First-principles data

Within r2SCAN, PbTeO3 (P41) is found to have a shear modulus of 21 GPa and a Young's modulus of 53 GPa.